{"compound": "Pa₂CaN₄", "space_group": "No. 62", "method": "DFT-r2SCAN", "magnetic moment [μB/atom]": 0.0}
{"compound": "SrIn₂O₄ (strontium indate)", "space_group": "No. 227", "method": "DFT-HSE06", "magnetic moment [μB/atom]": 0.0}
{"compound": "defect chalcopyrite Al₂CdTe₄", "method": "r²SCAN+rVV10", "magnetic moment [μB/atom]": 0.0}
{"compound": "1T-lithium titanium disulfide", "space_group": "No. 164", "method": "r²SCAN+rVV10", "remark": "the magnetic order is undecided", "magnetic moment [μB/atom]": 0.2}